DFT results

Formula & Space group & Theory & Remark & Energy of mixing from CdNi2O4 and ZnNi2O4 in the I41/amd structure [meV/atom] \\
\hline
ZnCdNi4O8 & I-4m2 & GGA-PBE & doubtful: the cell and its end members may not have kept one structure & 12.38 \\